Calculated properties

formula & symmetry & method & cell volume per atom [Å3/atom] \\
\hline
Si3GeC2 & C2 & PET-OMat-S (machine-learned potential) & 13.8 \\